Computed values

crystal  symmetry  case  functional  calculated band gap [eV]
Mg2Cd2ZnHgTe6  P1  C2 order with 50% unlike pairs  r2SCAN+D4  1.36